Simulation summary

diamond cubic Si (Fd-3m), interstitial Nb, charge 0, spin 1/2, about C3v symmetry, nucleus: Si with 4 Si at 2.31 to 2.40 Å and 1 Nb at 2.52 Å, 2.52 Å from the atom with the most spin by hybrid DFT (HSE06) (remark: sensitive to the k-mesh; rough, as it's sensitive to the k-mesh; the isotropic part lacks core polarization) -> principal ²⁹Si hyperfine value (smallest in size) 27.1 MHz, principal ²⁹Si hyperfine value (middle in size) 31.2 MHz, principal ²⁹Si hyperfine value (largest in size) 31.2 MHz
bilayer of WSSe (S-W-Se from the bottom) on MoSSe (S-Mo-Se from the bottom) in AbA BaB stacking, site letters run upward, cations lowercase and anions uppercase, layers constrained to equal in-plane lattice constants by rev-vdW-DF2 (remark: not checked against measurements; sensitive to the choice of valence shells) -> interlayer spacing between the facing atomic planes 3.116 Å
Mo(110) (clean surface), C atom (in C4H9S; bonded to 3 H and C) of reacted BuSH (split into C4H9S (on Mo) and H (on Mo)), adsorbed at an areal density of 0.89/nm² by PBEsol ΔSCF on r2SCAN+rVV10 geometries (remark: not checked against measurements; other products may be lower; the hole is probably overscreened in this small cell) -> core-level C 1s binding-energy shift (relative to C bonded to 3 H and C in gaseous BuSH, after adding the adsorbate-free surface's work function) -1.24 eV
the reaction SiH3Cl* → SiH3* + Cl* on Si-terminated tetragonal MoSi2(112) precovered with 12.1 O per nm², 1.24 nm² cell by RPBE//rev-vdW-DF2 (remark: the surface itself rearranges; the layer has a lower arrangement that the search missed; may include a further rebuilding of the surface) -> activation barrier from the adsorbed reactant 1.44 eV, reverse activation barrier from the separately adsorbed products 1.19 eV
gaseous antimony triiodide (SbI3), Sb atom (bonded to 3 I), isolated molecule by PBEsol ΔSCF on r2SCAN+rVV10 geometries (remark: its lab check passed, but lacked some of these elements; its calibration, in a metal, may not carry over) -> core-level Sb 3d5/2 binding energy (from the vacuum level, calibrated to one measured line) 536.54 eV
reaction Ru(C2H5)Cp(CO)2(g) + 8 O2(g) → Ru(s) + 9 CO2(g) + 5 H2(g) by CCSD(T) with measured sublimation enthalpies -> reaction enthalpy at 298 K -34.50 eV
dissociation of adsorbed CH₂NH into CH₂N* and H* on Al-terminated Al₃Ta(110) by optB88-vdW//rev-vdW-DF2 (remark: not checked against measurements) -> reaction energy (each species adsorbed separately) 0.14 eV
[AlF(H₂O)₅]²⁺(aq) ⇌ [AlF(OH)(H₂O)₄]⁺(aq) + H⁺(aq) by LC-ωPBE-D3(BJ)/SMD//B3LYP-D4 with no outer waters and a literature proton hydration energy (remark: the same calculation in ωB97M-V/SMD missed its lab check; the method's mean absolute error on like measurements is 4.1 log units) -> pKa at 25 °C 1.6
NH₂ precursor or gas species adsorbed on hydroxylated anatase TiO₂(001), terminal OH site density 4.7/nm², 0.78 intact molecules per nm² by RPBE-D3//r2SCAN+rVV10 (remark: not checked against measurements; the real surface's reconstruction is left out) -> adsorption energy (negative if bound) -0.51 eV
S-segregated Cu(111)/Ti(0001) coincidence interface, substituting on the most compressed Cu site, one solute atom per 0.66 nm², matched at 4:3 surface cells, rotated by 30°, Ti strained by -0.6% and -0.6% by DFT (r2SCAN) (remark: not checked against measurements; an idealized interface, with no sites tried inside the Ti) -> segregation energy from a substitutional site in bulk Cu (negative if bound) -0.18 eV
SiO₂ (amorphous, free surface OH: 1.4 nm⁻²), etch step (*O)3Si(OH) + HF(g) → (*O)3SiF + H2O(g) (HF replacing OH), scission of the 1.62 Å bond at the Si with starting Si-O bonds of 1.62, 1.63, 1.65 and 1.66 Å, in-plane cell area 1.45 nm² by r2SCAN+rVV10 (remark: this method missed its lab check on barriers; one patch of a glass that a learned potential made; one site of one small amorphous model; the surface is metastable, as it has a lower form) -> activation barrier (from the adsorbed state) 0.97 eV, transition-state energy (relative to the separated reactants) 0.48 eV, reverse barrier (from the adsorbed products) 1.11 eV
Ag (silver) (Fm3̄m), In-Rh pair (In on Ag's site and Rh on Ag's site), cell with 108 lattice sites, actual separation 2.74 Å, nominal site separation 2.90 Å, 4 mutual host neighbours by DFT (r2SCAN) -> change in the relaxation volume on pairing 0.3 Å³, largest displacement of a host atom 0.04 Å, Bader charge of In 0.52 e, shortest In-Ag distance 2.88 Å, displacement of In off the lattice site 0.12 Å, Bader charge of Rh -0.30 e
second TS in the Si-O bond-breaking reaction of the SiO₂ model cluster Si(OSiH₃)(OH)₂-OSiH₃ with HF₂⁻(aq), 3 further explicit waters, etchant at 1 mol/L, associative path; at this point: H transfer by ωB97M-V/SMD//B3LYP-D4 (remark: the vibrations don't confirm a saddle) -> Si-O Wiberg bond order (bond to the leaving group) 0.43, intrinsic atomic orbital charge on the central Si 1.91 e, intrinsic atomic orbital charge on the leaving O -0.91 e
freestanding (110)-oriented tetragonal ZrO₂ (P42/nmc) thin film with a thickness of 3 cation layers, indices in the a, b, c = 3.6, 3.6, 5.2 Å setting, adsorbate-free by r2SCAN+rVV10 (remark: not checked against measurements; the film left that phase as it relaxed, and what it became depends on the search) -> effective coordination number in cation layer 1 (counted from the surface, mean of both faces) 4.7, effective coordination number in cation layer 2 (counted from the surface, mean of both faces) 5.4
the gas-phase ion-pair formation e⁻ + InCl3 → InCl2⁺ + Cl⁻ + e⁻ by ωB97M-V//ωB97X-D3(BJ) (remark: not checked against measurements) -> thermochemical threshold energy at 0 K 8.20 eV
amorphous Si3N4 with 4.3 NH2 and 4.3 NH per nm², carrying the product of Ru(dmbd)(CO)3 → Ru(dmbd)(CO)2* + CO, reaction Ru(dmbd)(CO)2* + H2 → RuH(CO)2(dmbd·H)*, 1.16 nm² periodic slab, gas held at 10 Pa by transition-state theory on HSE06-D3(BJ)//r2SCAN+rVV10 (remark: not checked against measurements; a higher saddle may lie on the way; its edge-sharing tetrahedra may be unusually reactive; one patch of a glass that a learned potential made; the product can fall back, so it assumes a further step that takes 1 s; the slab has a lower form) -> log10 of the net rate per site in s⁻¹, ignoring competing reactions (150 °C) -12.1, log10 of the net rate per site in s⁻¹, ignoring competing reactions (250 °C) -11.8, log10 of the net rate per site in s⁻¹, ignoring competing reactions (350 °C) -11.6, log10 of the net rate per site in s⁻¹, ignoring competing reactions (450 °C) -11.5
O-site N dopant in amorphous InGaZnO (In/Ga/Zn = 3/2/1), first coordination shell of the O site before defect formation: Ga 1.87 Å, Zn 2.04 Å, Zn 2.09 Å, In 2.10 Å by HISS (remark: a learned potential made the glass; not checked against measurements, and a related check on crystals missed; one site in one model) -> reaction energy of filling the O vacancy (negative if favourable) (from ½N2, charge 0 when empty and -1 when filled, Fermi level at the conduction band minimum) -0.74 eV, reaction energy of filling the O vacancy (negative if favourable) (from ½N2, charge +2 when empty and -1 when filled, Fermi level at the conduction band minimum) -1.29 eV
breaking of the Si-Sn bond in a cluster model of SiGeSn, SiH₂(OH)-SnH₃, on reaction with HF in the aqueous phase, 3 added explicit waters, c(etchant) = 1 mol/L, direct no-adduct path instead of the lowest path located by PBE0-D3(BJ)/SMD//B3LYP-D4 (remark: this method missed its lab check) -> Gibbs energy barrier at 25 °C (largest rise from the reactants or any minimum reached first) 59.5 kJ/mol
CH₃CH₂CH₂/Al₃Ti(110) (Al-terminated) by rev-vdW-DF2 -> net Bader charge on the adsorbate -0.71 e, work function change on adsorption (one adsorbate per 1.4 nm²) 0.04 eV, highest harmonic wavenumber of the adsorbate 2996 cm-1
the reaction 1/2 [RhCl(CO)2]2(g) + 2 SiH2I2(g) → RhSi(s) + SiI4(g) + 2 CO(g) + 3/2 H2(g) + HCl(g) by optB88-vdW//rev-vdW-DF2 (remark: this method missed its lab check, putting depositions too far uphill) -> electronic reaction energy 0.00 eV, reaction free energy with each gas at 1 bar (200 °C) -1.82 eV, reaction free energy with each gas at 1 bar (300 °C) -2.16 eV, reaction free energy with each gas at 1 bar (400 °C) -2.50 eV
amorphous Ta₂O₅ with 4.7 OH/nm², reaction O-[C5H13O2Si]* + MoO2Cl2 → O-MoOCl2(O[C5H13O2Si])* at a full inhibitor layer of trimethoxy(propyl)silane (bound by Si(nPr)(OMe)3 + H* → SiC5H13O2* + CH4O; 1.6 per nm²), A = 1.27 nm² per cell by optB88-vdW//r2SCAN+rVV10 (remark: not checked against measurements; one patch of a glass that a learned potential made; the slab has a lower form) -> transition-state energy (relative to the separated reactants) 0.38 eV, activation barrier (from the adsorbed state) 1.36 eV, reaction energy (from the separated reactants to the adsorbed products) -0.80 eV
3C-SiC (space group F-43m) doped with 1.5×10²¹ cm⁻³ As occupying 3.12% of the C sites, periodically doped with neutral impurities, r2SCAN cell parameters from before doping, excluding SOC by HSE06 on r2SCAN geometries (remark: this method missed its lab check) -> optical effective mass of the electrons 0.351 m_e, unscreened plasma energy 2.44 eV
amorphous InGaZnO4 of low density (5.53 g/cm³), In atom (neighbours O at 2.09, 2.14, 2.17, 2.19, 2.22 and 2.50 Å; nearest metal Zn at 2.96 Å; 4.31 Å from the defect) at an O vacancy holding one H (charge 0; as H on metal; the missing O was bonded to 3 In and 1 Ga; nearest metals Ga at 1.9 Å, In at 2.3 Å, In at 2.5 Å, In at 2.8 Å and In at 2.9 Å) by DFT (r2SCAN) (remark: not checked against measurements; a learned potential made the glass; this method's Ga and In couplings were 30 to 70% too small in two measured radicals; the isotropic part lacks core polarization; this form is never the stable one in HSE06) -> isotropic ¹¹⁵In hyperfine coupling 35.2 MHz, principal ¹¹⁵In hyperfine value (smallest in size) 33.0 MHz, principal ¹¹⁵In hyperfine value (middle in size) 33.3 MHz, principal ¹¹⁵In hyperfine value (largest in size) 39.3 MHz
Te-site Y in free-standing 2H-MoTe₂ single layer by hybrid DFT (HSE06) (remark: such sites, shapes and spins missed their lab check) -> net spin moment (charge +1) 2 μB, distance from the Y atom to its nearest neighbour, Mo (charge +1) 2.97 Å, Bader charge of the Y atom (charge +1) 1.58 e, net spin moment (charge 0) 1 μB, distance from the Y atom to its nearest neighbour, Mo (charge 0) 2.89 Å, Bader charge of the Y atom (charge 0) 1.52 e
a-InGaZnO (In:Ga:Zn = 1:3:2), O atom (bonded to 1 In, 1 Ga and 1 Zn at 1.82 to 2.17 Å), quenched sample no. 2, free of defects by DFT (r2SCAN) (remark: such values missed their lab check; a learned potential made the glass) -> quadrupole coupling C_Q of ¹⁷O 4.94 MHz, field-gradient asymmetry η 0.42
Si–O scission (cluster: Si(CH₃)₂(OH)-OH, model for: low-k SiCOH, etchant: aq. HF with H₃O⁺), 3 more waters included explicitly, 1 mol dm⁻³ etchant with its components already associated, proceeds directly with no adduct by DLPNO-CCSD(T)/CBS//B3LYP-D4 plus ωB97M-V/SMD solvation (remark: this method missed its lab check; the change with temperature is unreliable) -> log10 of the Eyring rate per bond in s⁻¹ (80 °C, 1 mol/L of preassociated etchant) 1.7
splitting of CH₃CH(CH₂)NC(CH₃)NC(CH₂)CH₃* into co-products CH₃C(CH₂)NC(CH₃)N* and CH₃CHCH₂* on the (111) face of copper by harmonic transition-state theory on optB88-vdW//rev-vdW-DF2 (remark: the same calculation in rev-vdW-DF2 missed its lab check on barriers) -> log10 of the forward rate constant in s⁻¹ (200 °C) 1.7, log10 of the forward rate constant in s⁻¹ (300 °C) 3.8, log10 of the forward rate constant in s⁻¹ (400 °C) 5.3, log10 of the backward rate constant in s⁻¹ (300 °C, per site at unit coverages) 4.2
CuInP2S6-type monolayer of CuInP2Se6 in its polar form, the polar form is taken with its dipole pointing up, in an applied vertical field D/ε0, positive upward, atoms held fixed, steps are vacuum above minus below, without the applied field's own drop by r2SCAN+rVV10 (remark: not checked against measurements) -> electrostatic potential step at -2 V/nm -723.7 mV, electrostatic potential step at -1 V/nm -174.8 mV, electrostatic potential step at -0.4 V/nm 154.7 mV, electrostatic potential step at 0 V/nm 374.1 mV, electrostatic potential step at 0.4 V/nm 593.7 mV, electrostatic potential step at 1 V/nm 923.0 mV
the gas-phase ion-pair formation e⁻ + SnCl3 → SnCl2⁺ + Cl⁻ + e⁻ by PBE0-D3(BJ)//ωB97X-D3(BJ) (remark: not checked against measurements) -> thermochemical threshold energy at 0 K 8.24 eV
L12 NbRh₃ by PBEsol + Boltzmann transport (remark: the same calculation in r2SCAN missed its lab check) -> electron mean free path at 295 K, as ρλ over the phonon-limited resistivity 11.5 nm, current-weighted electron mean free path at 295 K 13.6 nm
the gas-phase ion-pair formation e⁻ + B(NH2) → B⁺ + NH2⁻ + e⁻ by B2GP-PLYP-D3(BJ)//ωB97X-D3(BJ) (remark: not checked against measurements) -> thermochemical threshold energy at 0 K 13.32 eV
corundum (alumina), oxygen-site vacancy (V_O), spin-polarized, total moment 1 μB at charge state -1 and 0 μB at charge state -2 by DD-r2SCAN (remark: one charge is never the lowest (negative U); a lower electronic state was found; such values missed their lab check) -> vertical photoionization energy (electron release from charge -2) 2.64 eV, vertical emission energy if radiative (hole capture at charge -2) 7.51 eV